Compound & System & Functional & Remark & Lower limit of log10 of the uptake rate on Mo(110) over that on methylated SiO2 (250 °C) & Lower limit of log10 of the uptake rate on Mo(110) over that on methylated SiO2 (400 °C) & Lower limit of log10 of the uptake rate on Mo(110) over that on methylated SiO2 (550 °C) & Upper limit of log10 of the uptake rate on Mo(110) over that on methylated SiO2 (250 °C) & Upper limit of log10 of the uptake rate on Mo(110) over that on methylated SiO2 (400 °C) & Upper limit of log10 of the uptake rate on Mo(110) over that on methylated SiO2 (550 °C) \\
\hline
bare Mo(110) versus amorphous SiO2 with 4.1 Si-CH3 per nm² & initial uptake of MoOCl4 with no inhibitor, precursor at 10 Pa & transition-state theory on rev-vdW-DF2//r²SCAN+rVV10 (no better than guessing on published processes) & this method missed its lab check on sticking probabilities; first steps on ideal surfaces, not a film's selectivity; one patch of a glass that a learned potential made; the limits are for a further step that takes 1 s or no time; the slab may have a lower form; this approach missed its lab check on selectivity; uptake on Mo(110) may be too high & 13.2 & 11.1 & 9.7 & 18.4 & 15.2 & 14.8 \\